Computed values

PBEsol predicts that hexagonal tripotassium antimonide (+2% biaxial strain parallel to (0001)) has a lowest zone-center optical phonon frequency (negative if imaginary) of 35.27 cm-1. GW (G₀W₀@LDA) predicts that CuAu-ordered InGaP2 (P-4m2) has a computed direct band gap of 1.315 eV. In the lab, Ga0.5In0.5P (alloy, F-43m) shows a band gap of 1.9 eV (298 K, direct, random alloy (disordered Ga/In)).